First-principles data

Q: What does r2SCAN meta-GGA give for monoclinic Al7BN8 [No. 8] (remark: signs depend on the cell's orientation)?
A: The EO coefficient r23 is -0.67 pm/V, the EO coefficient r33 is 0.37 pm/V, the EO coefficient r51 is -0.09 pm/V and the EO coefficient r13 is 0.07 pm/V.